Simulation summary

r2SCAN+D3(BJ) run on Bi2BaO4 (R-3m, No. 166), nanosheet, 3 layers finished: theoretical Eg = 2.61 eV
PBEsol+DMFT run on V3Te2 (I4/mmm, No. 139), nanosheet, 2 layers finished: theoretical Eg = 0.00 eV
WC run on Zn2Cd2S3Se (Pmm2) finished: theoretical Eg = 1.13 eV
HSE06 run on IrKF6 (R-3m, No. 166), (11-20) slab, 15.2 Å film finished: theoretical Eg = 1.54 eV
HSE12s run on Pd3Ca2Sb (P63/mmc, No. 194) finished: theoretical Eg = 0.00 eV
HSE06 run on Cs2RbGaF6 (Fm-3m), (110) surface, 9.7 Å film finished: theoretical Eg = 6.89 eV
PBEsol run on BaSrCdPBi (Cmc21), (100) surface, 9.2 Å film finished: theoretical Eg = 0.37 eV
HSE06 run on AlAg3 (C2/c, No. 15), (001) slab, 11.7 Å film finished: theoretical Eg = 0.00 eV
PBEsol run on Mo5NbTi (Fmm2, No. 42), (100) slab, 7.9 Å film finished: theoretical Eg = 0.00 eV
HSE12s run on PdFe4Hf5 (P4/mmm, No. 123), (101) slab, 9.1 Å film finished: theoretical Eg = 0.00 eV
HSE06 run on Ga4PdPtSc2 (Amm2, No. 38), (010) slab, 6.3 Å film finished: theoretical Eg = 0.00 eV
HISS run on ordered Mg0.5Zn0.5La (P4/mmm, No. 123) finished: theoretical Eg = 0.00 eV
HSEsol run on Cd2SPo (I-42d, No. 122), (110) slab, 6.7 Å film finished: theoretical Eg = 1.91 eV
HSE06 run on NbCaB4, (11-20)-cut slab, about 8 Å thick, with Mg for the outermost Ca finished: theoretical Eg = 0.00 eV
PBEsol run on Ga4Sr3 (Immm, No. 71), (010) slab, 7.1 Å film finished: theoretical Eg = 0.00 eV
HSE06 run on ZrMgO3 (R-3, No. 148), (11-20) slab, 8.0 Å film finished: theoretical Eg = 5.00 eV
r2SCAN run on Ta6V7 (R-3m) finished: theoretical Eg = 0.00 eV
HISS run on AlCoTa4 (P4/mcc, No. 124), (101) slab, 7.8 Å film finished: theoretical Eg = 0.00 eV
HSE06 run on SnZnPdIr (I-4m2, No. 119), (100) slab, 12.4 Å film finished: theoretical Eg = 0.00 eV
HSE06 run on InLa3Mg2 (P4/mmm, No. 123) finished: theoretical Eg = 0.00 eV
BEEF-vdW run on Ga3Ag4 (Cm, No. 8) finished: theoretical Eg = 0.00 eV
LDA run on Al2MoZr3N2 (P3m1, No. 156), (11-20) slab, 6.4 Å film finished: theoretical Eg = 0.00 eV
r2SCAN+rVV10+SOC run on Sc6As5Se (C2/m, No. 12), (010) slab, 11.5 Å film finished: theoretical Eg = 0.00 eV
HSE12s run on Ga4Ni2CoCa (R-3m, No. 166), (11-20) slab, 8.0 Å film finished: theoretical Eg = 0.00 eV